We ran r²SCAN+rVV10 + SOC on Sn_P point defect in unsupported 1L black phosphorus (remark: the same atoms are lower as another defect; such values missed their lab check) and found that its (+/0) CTL above the VBM is -0.89 eV, its (+/0) CTL below the CBM is 1.92 eV and its (+1/0) transition level referenced to vacuum is -6.08 eV.
When an isolated system of one neutral bromine atom and one neutral lanthanum atom (lab energies for Br on stationary La, classical scattering off the repulsive wall of the lowest electronic state found) is calculated with scalar-relativistic r²SCAN (remark: not checked against measurements), the S_n at 158 eV is 406 eV Å², the S_n at 473 eV is 744 eV Å², the S_n at 1575 eV is 1330 eV Å² and the S_n at 4726 eV is 2110 eV Å².
When rhenium replacing titanium in C54-titanium disilicide is calculated with RPBE (remark: not checked against measurements), the relaxation volume ΔV_rel is -5.8 Å^3, the slope of the defect formation energy versus biaxial strain in the (001) plane (tensile positive) is 78 meV/% and the strain derivative of the defect formation energy under uniaxial tension along [100] is 39 meV/%.
When the reaction O-Si(OEt)3* + H2O → O-Si(OH)(OEt)2* + EtOH (co-reactant's ligand exchange; following O-H* + Si(OEt)4 → O-Si(OEt)3* + EtOH; the grafted Si is bonded to one O of the surface) on amorphous SiO2 with an areal OH density of 4.1 groups/nm² (1.45 nm² slab cell) is calculated with transition-state theory on HSE06-D3(BJ)//r²SCAN+rVV10 (remark: r2SCAN+rVV10 missed its lab check on barriers; a higher saddle may lie on the way; a lower path may exist; one patch of a glass that a learned potential made), the log10(rate/s⁻¹) per free site from the gas at 1 Torr, 100 °C is -7.8, the log10(rate/s⁻¹) per free site from the gas at 1 Torr, 200 °C is -5.9, the log10(rate/s⁻¹) per free site from the gas at 1 Torr, 300 °C is -4.7, the log10(rate/s⁻¹) per free site from the gas at 1 Torr, 400 °C is -3.8, the log10[k(100 °C)/s⁻¹], starting from the adsorbed state is -3.1 and the log10[k(200 °C)/s⁻¹], starting from the adsorbed state is -0.1.
When one NO molecule in borophosphosilicate glass (BPSG) with 3 B and 2 P atoms per 14 Si atoms (Si28B6P4O75 cell) (most stable site in a single supercell, center 3 Å from the nearest unperturbed host atom, shortest guest–host distance d(O–O) = 2.86 Å) is calculated with r²SCAN+rVV10 (remark: not checked against measurements; the glass is a bond-switching model; the search can miss sites where the gas takes an electron or reacts), the E_sol (vs. free gas, < 0 if bound) is -0.42 eV and the zero-point correction to the dissolution energy is 0.04 eV.
We ran r2SCAN on an O atom (bonded to 3 Ga and 1 Zn; 2.79 Å from the defect) at interstitial H (charge +1; as a hydroxyl; nearest metals Ga at 2.3 Å, Zn at 2.5 Å, Ga at 2.5 Å, Ga at 2.5 Å and Zn at 2.8 Å) in amorphous multicomponent oxide with In, Ga and Zn cations in a mole ratio of 1:4:1 (remark: not checked against measurements; a learned potential made the glass; without the cell's charged background, about 0.2 eV higher per unit of positive charge; with the core hole its sign may differ) and found that its O 1s BE shift (initial state only) vs. mean O BE of the defect-free film is 1.40 eV and its initial-state chemical shift of the O 1s XPS binding energy from the same atom's defect-free value is 0.11 eV.
When the initially bare surface of amorphous HfO2 with sulfur replacing 0.8 oxygen atoms per square nanometer (lateral cell area of 1.20 nm²) is calculated with r²SCAN+rVV10 (remark: from a provisional projection; one patch of a glass that a learned potential made), the average ICOHP of the S-Hf bonds for added S coordinated to 3 Hf is -3.57 eV and the mean ICOBI per S–Hf bond, added S with 3 Hf neighbors is 0.63.
When an In atom (neighbours O at 2.03, 2.14, 2.15, 2.15 and 2.35 Å; nearest metal Zn at 3.01 Å; 2.36 Å from the defect) at an O vacancy (charge +2; the missing O was bonded to 3 In and 1 Zn; nearest metals In at 2.4 Å, In at 2.4 Å, In at 2.4 Å, Zn at 2.9 Å and In at 3.2 Å) in amorphous multicomponent oxide with In, Ga and Zn cations in a mole ratio of 3:1:2 is calculated with r2SCAN (remark: such values missed their lab check, which had only other elements; a learned potential made the glass), the ¹¹⁵In nuclear quadrupole coupling constant (C_Q) is -323 MHz and the asymmetry parameter of the nuclear quadrupole interaction is 0.35.